Computed values

formula; system; functional; remark; result
O + Ba system (two neutral atoms in free space); lowest electronic state found, relative to the separated-atom limit; scalar-relativistic ωB97M-V; not checked against measurements; "interaction energy (0.5 Å apart) 869.9 eV; interaction energy (0.6 Å apart) 497.4 eV; interaction energy (0.7 Å apart) 303.9 eV; interaction energy (0.8 Å apart) 189.1 eV; interaction energy (0.9 Å apart) 113.9 eV; interaction energy (1 Å apart) 66.07 eV"
an isolated pair of neutral Ar and Fe atoms; lowest electronic state found, relative to the separate atoms; scalar-relativistic LDA; not checked against measurements; "interaction energy (0.5 Å apart) 900.7 eV; interaction energy (0.6 Å apart) 515.6 eV; interaction energy (0.7 Å apart) 283.9 eV; interaction energy (0.8 Å apart) 161.8 eV; interaction energy (0.9 Å apart) 99.02 eV; interaction energy (1 Å apart) 64.41 eV"
Kr + Rb system (two neutral atoms in free space); lowest electronic state found, relative to the separated-atom limit; scalar-relativistic r2SCAN; not checked against measurements; "interaction energy (3.5 Å apart) 0.067 eV; interaction energy (3.75 Å apart) 0.035 eV"
Fe + Bi system (two neutral atoms in free space); lowest electronic state found, relative to the separated-atom limit; scalar-relativistic CCSD(T); "not checked against measurements; lacks spin-orbit coupling, which matters here; less sure, as one determinant describes the pair poorly"; interaction energy (1.5 Å apart) 23.88 eV
an isolated pair of neutral Ca and Sb atoms; lowest electronic state found, relative to the separate atoms; scalar-relativistic r2SCAN; not checked against measurements; "interaction energy (2 Å apart) 3.093 eV; interaction energy (2.2 Å apart) 0.707 eV; interaction energy (2.4 Å apart) -0.534 eV; interaction energy (2.6 Å apart) -1.217 eV"
P + I system (two neutral atoms in free space); lowest electronic state found, relative to the separated-atom limit; scalar-relativistic PBE0; not checked against measurements; "interaction energy (0.25 Å apart) 8368.9 eV; interaction energy (0.3 Å apart) 5588.4 eV; interaction energy (0.35 Å apart) 3834.0 eV; interaction energy (0.4 Å apart) 2693.2 eV; interaction energy (0.45 Å apart) 1953.9 eV; interaction energy (0.5 Å apart) 1461.1 eV"
Mg + Au system (two neutral atoms in free space); lowest electronic state found, relative to the separated-atom limit; scalar-relativistic ωB97M-V; not checked against measurements; "interaction energy (0.25 Å apart) 8964.6 eV; interaction energy (0.3 Å apart) 5741.7 eV; interaction energy (0.35 Å apart) 3867.1 eV; interaction energy (0.4 Å apart) 2705.0 eV; interaction energy (0.45 Å apart) 1935.6 eV; interaction energy (0.5 Å apart) 1407.1 eV"
H + Cl system (two neutral atoms in free space); lowest electronic state found, relative to the separated-atom limit; scalar-relativistic CCSD(T); not checked against measurements; "interaction energy (0.25 Å apart) 285.2 eV; interaction energy (0.3 Å apart) 202.2 eV; interaction energy (0.35 Å apart) 147.8 eV; interaction energy (0.4 Å apart) 109.3 eV; interaction energy (0.45 Å apart) 80.82 eV; interaction energy (0.5 Å apart) 59.44 eV"
an isolated pair of neutral Fe and Pd atoms; lowest electronic state found, relative to the separate atoms; scalar-relativistic LDA; not checked against measurements; "interaction energy (1.3 Å apart) 24.49 eV; interaction energy (1.4 Å apart) 13.86 eV; interaction energy (1.5 Å apart) 7.135 eV; interaction energy (1.6 Å apart) 2.680 eV; interaction energy (1.8 Å apart) -1.795 eV; interaction energy (2 Å apart) -3.246 eV"
S + Te system (two neutral atoms in free space); lowest electronic state found, relative to the separated-atom limit; scalar-relativistic MP2; "not checked against measurements; the basis may hold a barely bound electron too tightly"; interaction energy (0.4 Å apart) 2803.7 eV
an isolated pair of neutral Si and Rh atoms; lowest electronic state found, relative to the separate atoms; scalar-relativistic CCSD(T); not checked against measurements; "interaction energy (0.2 Å apart) 11309.7 eV; interaction energy (0.25 Å apart) 6930.0 eV; interaction energy (0.3 Å apart) 4556.6 eV; interaction energy (0.35 Å apart) 3175.1 eV; interaction energy (0.4 Å apart) 2259.5 eV; interaction energy (0.45 Å apart) 1614.3 eV"
Be + Mg system (two neutral atoms in free space); lowest electronic state found, relative to the separated-atom limit; scalar-relativistic CCSD(T); "not checked against measurements; less sure, as one determinant describes the pair poorly"; "interaction energy (0.8 Å apart) 41.26 eV; interaction energy (0.9 Å apart) 28.68 eV; interaction energy (1 Å apart) 21.03 eV; interaction energy (1.1 Å apart) 16.06 eV; interaction energy (1.2 Å apart) 12.58 eV; interaction energy (1.3 Å apart) 9.987 eV"